First-principles data

Formula & Space group & Case & Theory & Remark & Result \\
\hline
Br-covered Ir(111) at a coverage of 5.2 Br atoms/nm², starting from the clean surface & - & 0.76 nm² cell & RPBE//r2SCAN+rVV10 & r2SCAN+rVV10 missed its lab check on level shifts & work function 4.28 eV; ΔΦ relative to the unmodified surface -1.08 eV \\
Al & Fm$\bar{3}$m & unsupported (111) film with a thickness of 0.69 nm, made, 3 atomic layers, with 7.3 Cl atoms/nm² adsorbed in an ordered layer on the top face & r²SCAN & this method missed its lab check on elements' work functions; partly reconstructed from the ideal cut & (Φ$_{top}$ + Φ$_{bottom}$)/2 4.37 eV \\
IrAl & Pm-3m & free-standing 1.91 nm thick (110) film, 9 atomic layers & r²SCAN & this method missed its lab check on elements' work functions & work function 5.11 eV \\
Ta & Im-3m & free-standing 0.94 nm thick (110) film, 4 atomic layers & r²SCAN & this method missed its lab check on elements' work functions & work function 4.90 eV \\
W & Im-3m & free-standing 2.24 nm thick (110) film, 10 atomic layers & PBEsol on rescaled r2SCAN geometries & this method missed its lab check on elements' work functions & work function 4.89 eV \\
S-covered Ru(0001) at a coverage of 1.3 S atoms/nm², starting from the clean surface & - & 0.76 nm² cell & r2SCAN+rVV10 & this method missed its lab check on level shifts & work function 5.13 eV; ΔΦ relative to the unmodified surface 0.05 eV \\
NiSi & Pnma & unsupported (010) film with a thickness of 0.5 nm, made, 3 atomic layers & r²SCAN & this method missed its lab check on elements' work functions & work function 4.69 eV \\
MoSi$_{2}$ & I4/mmm & unsupported (110) film with a thickness of 0.68 nm, made, 3 atomic layers, with 5.6 H atoms/nm² adsorbed in an ordered layer on the top face & r²SCAN & this method missed its lab check on elements' work functions & (Φ$_{top}$ + Φ$_{bottom}$)/2 4.72 eV \\
SiH$_{3}$/IrSi(011), Si-terminated (axes b < a < c) & - & 1.57 nm² cell & rev-vdW-DF2 & - & work function at a coverage of 2.5 per nm² 4.58 eV; layer-averaged Bader charge of the adsorbates at a surface density of 2.5 nm⁻² 0.44 e; work function at a coverage of 3.8 per nm² 4.43 eV; layer-averaged Bader charge of the adsorbates at a surface density of 3.8 nm⁻² 0.42 e; work function at a coverage of 5.1 per nm² 4.29 eV; layer-averaged Bader charge of the adsorbates at a surface density of 5.1 nm⁻² 0.23 e \\
atomic chlorine adsorbed as a layer on Si-terminated NbSi$_{2}$(10$\bar{1}$2) & - & 1.53 nm² cell & rev-vdW-DF2 & - & work function at a coverage of 5.2 per nm² 5.10 eV; layer-averaged Bader charge of the adsorbates at a surface density of 5.2 nm⁻² -0.70 e \\
Rh & Fm$\bar{3}$m & unsupported (100) film with a thickness of 3.04 nm, made, 16 atomic layers & r²SCAN & this method missed its lab check on elements' work functions & work function 5.09 eV \\
Al$_{3}$Sc & Pm$\bar{3}$m & isolated [111] wire in vacuum, 0.93 nm in diameter,, 28 atoms per repeat, as Al21Sc7 & r²SCAN & this method missed its lab check on elements' work functions; magnetic here, unlike the bulk, perhaps spuriously & work function 3.80 eV \\
Mo(110) bearing a Cp adlayer & - & 1.75 nm² cell & rev-vdW-DF2 & a forced packing, past saturation & work function at a coverage of 4.6 per nm² 3.91 eV; layer-averaged Bader charge of the adsorbates at a surface density of 4.6 nm⁻² -0.89 e \\
an adlayer of tmeda on Ni(111) & - & 1.32 nm² cell, tmeda: tetramethylethylenediamine & rev-vdW-DF2 & - & work function at a coverage of 0.8 per nm² 3.81 eV; layer-averaged Bader charge of the adsorbates at a surface density of 0.8 nm⁻² 0.13 e; work function at a coverage of 1.5 per nm² 3.33 eV; layer-averaged Bader charge of the adsorbates at a surface density of 1.5 nm⁻² 0.07 e; work function at a coverage of 2.3 per nm² 2.92 eV; layer-averaged Bader charge of the adsorbates at a surface density of 2.3 nm⁻² 0.02 e \\
isolated Pd atom on a suspended pristine 1T-TiS$_{2}$ monolayer & - & where it lands, in a periodic sheet of 48 atoms & r2SCAN+rVV10 & - & φ on the metal-atom side 5.65 eV \\
initially bare Cu(110), after adsorbing 1.4 Cl per nm² & - & 0.72 nm² cell & RPBE//r2SCAN+rVV10 & r2SCAN+rVV10 missed its lab check on level shifts & work function 4.78 eV; ΔΦ relative to the unmodified surface 0.48 eV \\
fully strained (unrelaxed in-plane) epitaxial Fe layer on Ir(100) & - & 3 monolayers & r2SCAN+rVV10 & - & work function 4.13 eV; shortest distance between the first layer and substrate Ir atoms 2.59 Å; Bader charge per atom in the first layer 0.35 e; magnitude of the Hirshfeld spin moment per top-layer atom 3.20 Bohr magnetons; surface d-band center vs. E$_{F}$, top layer -1.58 eV \\
adlayer of MeCp on Sc/Si-terminated ScSi(010) (axes c < a < b) & - & 1.6 nm² cell & rev-vdW-DF2 & - & work function at a coverage of 0.6 per nm² 3.05 eV; layer-averaged Bader charge of the adsorbates at a surface density of 0.6 nm⁻² -0.76 e; work function at a coverage of 1.3 per nm² 3.15 eV; layer-averaged Bader charge of the adsorbates at a surface density of 1.3 nm⁻² -0.75 e; work function at a coverage of 1.9 per nm² 3.25 eV; layer-averaged Bader charge of the adsorbates at a surface density of 1.9 nm⁻² -0.74 e \\
one Ir atom on defect-free freestanding single-layer 1H-TaS$_{2}$ & - & where it lands, in a periodic sheet of 48 atoms & rev-vdW-DF2 & - & φ on the metal-atom side 5.83 eV \\
atomic bromine adsorbed as a layer on Si-terminated Mo$_{5}$Si$_{3}$(110) & - & 1.01 nm² cell & rev-vdW-DF2 & the surface itself rearranges & work function at a coverage of 9.9 per nm² 5.19 eV; layer-averaged Bader charge of the adsorbates at a surface density of 9.9 nm⁻² -0.49 e \\
CoSi$_{2}$ & Fm$\bar{3}$m & unsupported (111) film with a thickness of 3.07 nm, made, 30 atomic layers, both faces Si-terminated and cut 0.77 Å above the next Co layer, with 8.2 F atoms/nm² adsorbed in an ordered layer on the top face & RPBE on rescaled r2SCAN geometries & this method missed its lab check on elements' work functions & (Φ$_{top}$ + Φ$_{bottom}$)/2 5.73 eV \\
SiH-covered Si-terminated C49-TiSi$_{2}$(021) surface (cell axes a < c < b) & - & 1.36 nm² cell & rev-vdW-DF2 & - & work function at a coverage of 11.8 per nm² 4.34 eV; layer-averaged Bader charge of the adsorbates at a surface density of 11.8 nm⁻² -0.09 e; work function at a coverage of 12.5 per nm² 4.43 eV; layer-averaged Bader charge of the adsorbates at a surface density of 12.5 nm⁻² -0.08 e \\
TiN(111), with a full layer of O in the places of the next N & - & 0.93 nm² cell & rev-vdW-DF2//r2SCAN+rVV10 & - & work function 5.81 eV \\
MeC(NMe)2 adsorbed on the Co/Si-terminated CoSi(100) surface & - & 1.56 nm² cell, Me-amd: N,N'-dimethylacetamidinate & rev-vdW-DF2 & - & work function at a coverage of 2.6 per nm² 2.69 eV; layer-averaged Bader charge of the adsorbates at a surface density of 2.6 nm⁻² -0.72 e; work function at a coverage of 3.2 per nm² 2.56 eV; layer-averaged Bader charge of the adsorbates at a surface density of 3.2 nm⁻² -0.73 e; work function at a coverage of 3.8 per nm² 2.39 eV; layer-averaged Bader charge of the adsorbates at a surface density of 3.8 nm⁻² -0.73 e \\